First-principles data

We ran LAK on r²SCAN geometries on an O atom (bonded to 1 In and 2 Ga at 1.87 to 2.15 Å) in amorphous InGaZnO4 (cooled at 3 K/ps) (defect-free, quenched sample 3) (remark: such values missed their lab check; a learned potential made the glass) and found that its C_Q (e²qQ/h) of ¹⁷O is 4.64 MHz.